Within r²SCAN, Mn1 S4 Ti1 V1 [Cm] is found to have a stiffness matrix element C44 of 42.2 GPa, a stiffness matrix element C55 of 44.6 GPa, a stiffness matrix element C66 of 49.6 GPa, a stiffness matrix element C15 of -2.0 GPa, a stiffness matrix element C25 of 2.7 GPa and a stiffness matrix element C35 of 9.8 GPa.

Within r²SCAN, Gd1 N4 S5 U4 [I4/mmm] is found to have a N(E_F) with SOC of 0.79 per eV per atom.